DFT results

1. amorphous phase of In-Ga-Zn-O with 2:3:1 cation stoichiometry, O atom (bonded to 2 In and 2 Ga; 2.44 Å from the defect) at an O vacancy holding one H (charge +1; as H on metal; the missing O was bonded to 2 In and 2 Ga; nearest metals Ga at 1.9 Å, Ga at 2.4 Å, In at 2.4 Å, In at 2.8 Å and In at 3.4 Å): DFT-r2SCAN (remark: not checked against measurements; a learned potential made the glass; without the cell's charged background, about 0.2 eV higher per unit of positive charge; with the core hole its sign may differ) O 1s binding energy shift without final-state effects, relative to the O average in the defect-free film 0.64 eV, defect-induced initial-state shift in the O 1s binding energy of the same atom 0.18 eV
2. reaction Ru(CH2CHCHCH2)(PhEt)* → Ru(PhEt)* + CH2CHCHCH2* on Ru(0001), PhEt: ethylbenzene: optB88-vdW//rev-vdW-DF2 (remark: the same calculation in rev-vdW-DF2 missed its lab check; a bond is so stretched that an adsorbate may be little more than its pieces; DFT didn't follow the whole path) reaction barrier measured from the adsorbed reactant 0.75 eV
3. ZrO2(-111) (monoclinic, clean surface), surface Zr atom (bonded to 6 O, and to O of the adsorbate; 1.3 Å below the adsorbate-free surface's top heavy atom) beside intact adsorbed CO2, surface coverage 0.75 nm⁻²: HSE06 ΔSCF on r2SCAN+rVV10 geometries (remark: its lab check passed, but had no case like this; less sure for a transition metal in a compound) ΔBE(Zr 3d5/2) vs. the substrate peak 0.10 eV
4. trinickel aluminide (Pm-3m), interstitial N (N(i)) diffusion, highest saddle point along the three-dimensional migration path, N adjacent to 3 Ni and 1 Al: DFT-r2SCAN (remark: run without spin, though r2SCAN would give the crystal moments) N Bader charge -1.25 e, V_Bader(N) 8.9 Å3
5. reaction Co(iPr-dad)* → Co* + iPr-dad* on Co/Si-terminated CoSi2(110), iPr-dad: 1,4-diisopropyl-1,4-diazabutadiene: rev-vdW-DF2 (remark: this method missed its lab check; no saddle was found on the path) maximum energy along the proposed reaction path, relative to the adsorbed reactant 0.50 eV
6. amorphous phase of In-Ga-Zn-O with 1:4:1 cation stoichiometry, Zn atom (neighbours O at 1.99, 2.07, 2.11 and 2.49 Å; H at 1.72 Å; nearest metal Ga at 2.93 Å; 1.72 Å from the defect) at an O vacancy holding two H (charge +2; as one H on metal and a hydroxyl; the missing O was bonded to 1 In, 1 Ga and 1 Zn; nearest metals Ga at 2.1 Å, Zn at 2.2 Å, In at 2.7 Å, Ga at 2.8 Å and Zn at 3.1 Å): HSE06 ΔSCF on r2SCAN geometries (remark: not checked against measurements; a learned potential made the glass; without the cell's charged background, about 0.2 eV higher per unit of positive charge) Zn 2p BE shift vs. mean Zn BE of the defect-free film 1.05 eV
7. the aqueous cleavage of the In-O bond of In(OH)2(H2O)-OGa(OH)2(H2O) (a cluster model of an oxide of In, Ga, Zn or Sn, such as IGZO or ITO) by oxalic acid, 3 further explicit waters, etchant at 1 mol/L, a path on which the metal first binds the new group: B3LYP-D4/C-PCM (remark: this method missed its lab check; the metal has fewer neighbors than in many solids, so may react far more easily than its film; the metal may hold too few waters; ωB97M-V's barriers on metals are below measured ones; forms with a further bridge, which can be much lower, were left out) ΔG(lower → upper point) at T = 25 °C using the barrier-determining pair from ωB97M-V 48.2 kJ/mol
8. pristine TiN(100), ordered monolayer of the phosphonic acid C11H23O3P (R-PO(OH)2 → RPO3H* + ½ H2, R = undec-10-enyl), molecular coverage 3.74 nm⁻², 1 per periodic cell: BEEF-vdW on rev-vdW-DF2 geometries (remark: not checked against measurements) monolayer formation energy per molecule from the uncoated substrate and the vapor (negative values favorable) -3.27 eV, surface work function prior to functionalisation 3.15 eV
9. a-SiO2 with CH3 bonded to surface Si at 4.1 groups/nm², C atom (bonded to 2 H, O and C; one of 4 alike) of intact adsorbed Hf(OEt)4, surface coverage 0.34 nm⁻²: r2SCAN+rVV10 (remark: one small patch, and a learned potential made the glass) d_C-H 1.10 Å, d_C-O 1.39 Å, carbon–carbon bond length 1.52 Å, height h above the top non-H atom of the adsorbate-free slab 1.2 Å
10. amorphous In-Zn-O with In:Zn = 1:2, O atom (neighbours Zn at 1.94 Å (which has 4 O), In at 2.10 Å (5 O), Zn at 2.15 Å (4 O), Zn at 2.18 Å (5 O), Zn at 2.26 Å (5 O)), quenched, defect-free, sample ID 5: HSE06 ΔSCF on r2SCAN geometries (remark: not checked against measurements; a learned potential made the glass) O 1s BE shift vs. mean O BE of the defect-free film 0.09 eV
11. CHCCCHCHO* → CHCCCHCO* + H* on Ir(100): rev-vdW-DF2 C-H bond length in the transition state (breaking bond) 1.34 Å, magnitude of the TS imaginary frequency with the slab atoms held fixed 152 cm^-1, net Bader charge of the adsorbate at the transition state -0.56 e, zero-point energy contribution to the forward activation barrier -0.12 eV
12. amorphous In2O3 (a-In2O3), O atom (bonded to 3 In; 3.15 Å from the defect) at interstitial H (charge -1; as a hydroxyl; nearest metals In at 2.6 Å, In at 2.7 Å, In at 2.8 Å, In at 2.8 Å and In at 2.9 Å): DFT-r2SCAN (remark: not checked against measurements; a learned potential made the glass; metals trap two of the electrons, and in HSE06 such forms are almost never as stable as charge +1; includes a lasting rearrangement of the glass; without the cell's charged background, about 0.2 eV higher per unit of positive charge; with the core hole its sign may differ) O 1s binding energy shift without final-state effects, relative to the O average in the defect-free film -0.17 eV, defect-induced initial-state shift in the O 1s binding energy of the same atom 0.11 eV